Simulation summary

Mg at the Σ11 (332)[1-10] symmetric tilt grain boundary in bcc Mo, most stable site, one solute atom per 0.93 nm² / r2SCAN / d_min(Mg-Mo) at the Mg solute 2.78 Å / net atomic charge of the Mg solute (Bader) 1.56 e / atomic volume of the Mg solute (Voronoi) 17.7 Å³